Task: estimate the DFT (r2SCAN) result for Lu2N (space group R-3m).
Answer: average DOS within approximately ±0.2 eV of the Fermi level 0.580 states/eV per atom, avg. Fermi velocity vF 3.835 10⁵ m/s, intraband plasma frequency ωp (isotropic average) 3.853 eV, basal-plane Drude plasma energy ħω_p 4.372 eV, intraband plasma frequency ωp (E ∥ c) 2.509 eV and ρ0λ averaged over transport directions 13.74 10⁻¹⁶ Ω m²

Task: estimate the rVV10+SOC result for LaMnAs (space group P4/nmm, No. 129).
Answer: average DOS within approximately ±0.2 eV of the Fermi level 0.635 states/eV per atom, maximum site-projected spin moment 1.703 Bohr magnetons and maximum absolute m_orb over all atomic sites 0.023 Bohr magnetons

Task: estimate the r2SCAN+rVV10 result for Ni₇Ge (space group Fm3̄m, No. 225).
Answer: average DOS within approximately ±0.2 eV of the Fermi level 0.892 states/eV per atom, spin polarisation of the electronic states near the Fermi level -61.84 % and maximum site-projected spin moment 0.850 Bohr magnetons

Task: estimate the hybrid DFT (HSE06) result for SrYRu₂Ge₂ (space group P4mm, No. 99) (on the lattice of SrCaRu2Ge2).
Answer: average DOS within approximately ±0.2 eV of the Fermi level 0.523 states/eV per atom